Computed values

- HfSSe (No. 10), sheet, 3 layers: r2SCAN+D3(BJ) mean distance to the nearest neighbour 2.578 Å, height between the outermost atoms 15.38 Å, mean spacing of the layers 6.091 Å
- HfTiSi2 (P21/m), (010) surface, 7.4 Å film: DFT-r2SCAN mean distance to the nearest neighbour 2.489 Å, distance between the film's outermost nuclei 5.737 Å, shortest distance between two atoms 2.365 Å
- CaZn2P2 (11-20) surface (No. 164), 4.0 Å film: DFT-r2SCAN mean distance to the nearest neighbour 2.437 Å, distance between the film's outermost nuclei 2.182 Å, shortest distance between two atoms 2.333 Å
- 2H-WS2, sheet, 3 layers: rev-vdW-DF2 mean distance to the nearest neighbour 2.417 Å, height between the outermost atoms 15.59 Å, mean spacing of the layers 6.217 Å
- TiO2-II (Pbcn), (010) surface, 8.2 Å film: DFT-PBEsol mean distance to the nearest neighbour 1.835 Å, distance between the film's outermost nuclei 7.044 Å, shortest distance between two atoms 1.797 Å
- C4As3PTe2, sheet: DFT-PBEsol mean distance to the nearest neighbour 2.014 Å, height between the outermost atoms 6.518 Å, lattice constant a 3.100 Å, lattice constant b 5.365 Å, mean distance from As to its 3 nearest neighbours 2.013 Å, mean distance from P to its 3 nearest neighbours 1.870 Å
- YScInN3 (110) surface (No. 107), 9.5 Å film: DFT-PBE mean distance to the nearest neighbour 2.253 Å, distance between the film's outermost nuclei 7.191 Å, shortest distance between two atoms 2.159 Å
- Hf3ZrSe8 (No. 164), sheet, 2 layers: PBE+D3(BJ) mean distance to the nearest neighbour 2.671 Å, height between the outermost atoms 9.269 Å, mean spacing of the layers 6.092 Å